DFT results

According to PBE0-D3(BJ)//ωB97X-D3(BJ), the gas-phase dissociative ionization e⁻ + NiCp2 → NiCp⁺ + Cp + 2 e⁻ (remark: not checked against measurements) has a thermodynamic threshold (T = 0 K) of 10.25 eV.

According to HSE06//r²SCAN+rVV10, initially bare α-quartz SiO2(0001), closed by siloxane bridges, after adsorbing 4.9 HF per nm² (1.44 nm² cell) (remark: a rebuilt layer, which a real surface needn't reach) has a valence band edge of the top half of the slab, referenced to the vacuum level of -9.57 eV and a conduction band minimum of the slab's upper half relative to vacuum of -1.48 eV.

According to PBEsol on rescaled r²SCAN geometries, a self-supporting film (orientation (110), thickness 0.91 nm) of tetragonal MoSi2 (moly disilicide) (space group I4/mmm) (4 atomic layers) (remark: not checked against measurements) has an energy per atom relative to the bulk crystal at 0 K of 0.446 eV/atom and an energy relative to bulk, normalised to the nominal surface area (T = 0 K) of 2.43 J/m².

At the r²SCAN-D4//ωB97X-D3(BJ) level, the pre-reaction complex of the gas-phase protolysis ZrCl4 + HCOOH → Zr(HCOO)Cl3 + HCl (singlet) (remark: not checked against measurements) shows a ΔH_298 with respect to the isolated reactants of -73.0 kJ/mol.

At the DD-r²SCAN level, substitutional Ni on the Al site (NiAl) in w-aluminium nitride (net spin 2 μB at charge -1 and 1 μB at charge -2) (remark: such values missed their lab check) shows a Franck–Condon energy EFC in final charge state -1, from the ground-state geometry of initial charge state -2 of 0.69 eV, a mean number of phonons emitted (Huang–Rhys factor) on relaxing in charge state -1 from the charge -2 geometry of 10, an effective mode energy in charge state -1, one-dimensional -1/-2 configuration coordinate of 56 meV, a Franck–Condon energy EFC in final charge state -2, from the ground-state geometry of initial charge state -1 of 0.64 eV, a mean number of phonons emitted (Huang–Rhys factor) on relaxing in charge state -2 from the charge -1 geometry of 10 and an effective mode energy in charge state -2, one-dimensional -1/-2 configuration coordinate of 52 meV.

At the binary-encounter-Bethe (BEB) theory on Hartree-Fock orbitals with an ωB97M-V threshold level, gaseous GeMe(OH)3 (name: trihydroxy(methyl)germane) (remark: not checked against measurements) shows a total electron impact ionisation cross-section at 12 eV of 0.0850 Å², a total electron impact ionisation cross-section at 15 eV of 0.533 Å², a total electron impact ionisation cross-section at 20 eV of 2.53 Å², a total electron impact ionisation cross-section at 30 eV of 6.03 Å², a total electron impact ionisation cross-section at 50 eV of 9.33 Å² and a total electron impact ionisation cross-section at 70 eV of 10.4 Å².

At the CCSD(T)//ωB97X-D3(BJ) level, the gas-phase ion-pair formation e⁻ + SnH3Et → SnH3⁻ + C2H5⁺ + e⁻ (remark: not checked against measurements) shows a thermodynamic threshold (T = 0 K) of 8.97 eV.

According to HSE06-D3(BJ)//r²SCAN+rVV10, the reaction Ni* + 2 Cl* + 2 PMe3(g) → Ni vacancy + NiCl2(PMe3)2(g) at a top Ni atom (originally bonded to 5 Cl) on NiCl2(10-14) (1.44 nm² cell) (remark: not checked against measurements; another spin state is close in energy) has an energy of the overall reaction per atom removed of 0.28 eV.

At the transition-state theory on optB88-vdW//r²SCAN+rVV10 level, the reaction [CHO2]* + Mo(CO)6 → [CHO2]Mo(CO)5* + CO at a full inhibitor layer of HCOOH (bound by HCOOH + OH* → CHO2* + H2O; 4.5 per nm²) on a-Al2O3 slab with 7.2 surface OH per nm² (1.11 nm² cell, gas at 10 Pa) (remark: not checked against measurements; one patch of a glass that a learned potential made; the slab has a lower form; with estimated vibrations) shows a log10 of the site-normalized net reaction rate in s⁻¹ at 150 °C, with competing channels neglected of -7.1, a log10 of the site-normalized net reaction rate in s⁻¹ at 250 °C, with competing channels neglected of -5.7 and a log10 of the site-normalized net reaction rate in s⁻¹ at 350 °C, with competing channels neglected of -4.8.

At the PBE0-D3(BJ)//ωB97X-D3(BJ) level, gaseous LuI (name: lutetium monoiodide) (remark: not checked against measurements) shows an ionization energy without geometry relaxation of 6.81 eV and an adiabatic ionization energy of 6.82 eV.

According to ωB97M(2)//PBE0-D3(BJ), the gas-phase reaction [AlH2(OiPr)]2 → 2 AlH2(OiPr) (remark: not checked against measurements) has a ΔH_diss(298 K) of 248.7 kJ/mol.

At the vdW-DF2 level, H2/θ-TaN(0001), bare Ta termination (coverage 1.12 per nm², reacted: split into 2 × H (on Ta), 1 H-H bond opened) (remark: the same calculation in r2SCAN+rVV10 missed its lab check; the surface is metastable, as it has a lower form) shows a reaction energy for chemisorption from the gas, with reaction at the surface (negative = exothermic) of -2.17 eV.

At the LC-ωPBE-D3(BJ)/SMD//B3LYP-D4 level, the aqueous cleavage of the Hf-N bond of Hf(NH2)3-NHHf(NH2)3 (a cluster model of a nitrogen-rich nitride of Hf) by H2O2 (keeping its O-O bond) (3 further explicit waters, etchant at 1 mol/L, a path on which the metal first binds the new group) (remark: this method missed its lab check; the change with temperature is unreliable; rough, as its top isn't a saddle; the metal has fewer neighbors than in many solids, so may react far more easily than its film; the metal may hold too few waters; ωB97M-V's barriers on metals are below measured ones; forms with a further bridge, which can be much lower, were left out) shows a log10 of the Eyring rate constant per bond (s⁻¹) at 80 °C and 1 M etchant of 4.9.

According to r²SCAN+rVV10//rev-vdW-DF2, *CH2NH2 → *CH2 + *NH2 on the Si-terminated (110) facet of Mo3Si (remark: the same calculation in rev-vdW-DF2 missed its lab check) has a transition-state energy relative to the adsorbed reactant of 1.32 eV.

At the HSE06 on r²SCAN geometries level, the metal with the most spin at an O vacancy (charge +1) in amorphous In-Ga-Zn oxide (In:Ga:Zn = 1:4:1) (remark: not checked against measurements; a learned potential made the glass; this method's Ga and In couplings were 30 to 70% too small in two measured radicals; the isotropic part lacks core polarization; such forms are almost never the stable ones) shows an isotropic ¹¹⁵In hyperfine coupling (mean over 5 sites where that is In) of 5243 MHz, an isotropic part of the ¹¹⁵In hyperfine tensor (lowest across 5 sites where the atom concerned is In) of 2025 MHz, a Fermi-contact term of the ¹¹⁵In hyperfine interaction (highest value among 5 sites where that atom is In) of 8652 MHz and a scatter (1σ) of the isotropic ¹¹⁵In hyperfine coupling (over 5 sites where that is In) of 2638 MHz.

At the rev-vdW-DF2 level, Cl–H bond cleavage in HCl* to form Cl* and H* on Ni-terminated δ-Ni2Si(100) (axis convention b < a < c) (remark: not checked against measurements) shows a reaction energy E_rxn, non-interacting separate adsorbates of -1.07 eV.

According to a collision-limit estimate on PBE0-D3(BJ), the gas-phase reaction SiMe2(NH2)2 → SiMe2(NH2) + NH2 (remark: not checked against measurements) has a common logarithm of an upper bound on the high-pressure-limit rate constant in s⁻¹ at 200 °C of -29.6, a common logarithm of an upper bound on the high-pressure-limit rate constant in s⁻¹ at 300 °C of -21.3 and a common logarithm of an upper bound on the high-pressure-limit rate constant in s⁻¹ at 400 °C of -15.4.

According to LAK on r²SCAN geometries, an In atom (bonded to 6 O at 2.11 to 2.30 Å) in a-InGaZnO4 (cooling rate 3 K/ps) (defect-free, quenched sample 7) (remark: such values missed their lab check, which had only other elements; a learned potential made the glass; the sign means little, as η is near 1) has a ¹¹⁵In C_Q of -191 MHz.

According to r²SCAN, O_{i} diffusion in hexagonal Pd2Si (dipalladium silicide) (space group P-62m) (at the highest saddle for diffusion along [001], O next to 1 Si) has a smallest ħω of the three localized O modes in a rigid host lattice of 25 meV, an O LVM energy (middle of 3 modes, fixed host) of 40 meV and a highest vibrational mode energy ħω of O (host atoms fixed) of 96 meV.

At the PBEsol level, the band of the wag of CH2 bonded to two C (one mode per cell) at the reacting site after the step Si-H* + Si(nPr)Cl3 → Si-Si(nPr)Cl2* + HCl on H-terminated Si(100)-(2×1) (one H per dimer atom) (1.2 nm² cell) (remark: not checked against measurements; the product may have lower forms) shows a per-cell infrared absorption intensity for light polarized normal to the surface of 0.3 km/mol.

At the B2GP-PLYP-D3(BJ)//ωB97X-D3(BJ) level, ion-pair production in the gas phase (e + AlH2(NH2) → AlH(NH2)⁺ + H⁻ + e) (remark: not checked against measurements) shows a thermodynamic threshold (T = 0 K) of 9.88 eV.

According to RPBE//rev-vdW-DF2, the decomposition of chemisorbed or physisorbed SiH3CH3 to surface-bound SiH2CH3 and H on Ni/Si-terminated NiSi(111) has a transition-state energy referenced to the vapour-phase reactant of 0.48 eV.

According to r²SCAN+rVV10, the reaction O-[C4H12NSi]* + MoO2Cl2 → O-MoOCl2(O[C4H12NSi])* at a full inhibitor layer of bis(dimethylamino)dimethylsilane (bound by SiMe2(NMe2)2 + H* → SiC4H12N* + C2H7N; 2.0 per nm²), less one molecule per cell, on β-Si3N4(0001) surface terminated with 6.0 OH nm⁻² and 6.0 NH nm⁻² (1.50 nm² cell) (remark: the slab has a lower form) has a QTAIM charge of the reacting Si atom at the transition state of 3.01 e and a QTAIM charge of the reacting Mo atom at the transition state of 2.56 e.

According to LDA, anatase TiO2 ((112) film at +2% biaxial strain, space group C2/c, the ideal anatase cell's axes a ≤ b) (remark: not checked against measurements) has a unit cell parameter a of 3.751 Å, a b of 3.751 Å, a lattice parameter c of 9.574 Å, a volume per formula unit of 33.64 Å³ and a largest absolute difference between a cell angle and 90° of 2.0 °.